First-principles data

[a mean-field microkinetic model on rev-vdW-DF2 (worse than guessing on published processes)] RuCl4 + O2 + H2 thermal ALD of Ru on an Ru(0001) substrate, reactants dosed in the order listed, doses: 10 Pa for 2 s then 100 Pa for 10 s then 100 Pa for 10 s, with 5 s purges (remark: this model missed its lab check; by-products leave only because the model's crowding weakens their binding; unlimited, CVD-like growth from an endless supply of gas; the outcome rests on a by-product's vapour pressure, which is very unsure): net Ru growth per cycle (400 °C) = 36 atoms/nm²